* tetragonal K2ZnSiSe4 [I-42m, #121]: DFT (r2SCAN) magnetic moment 0.0 μB/atom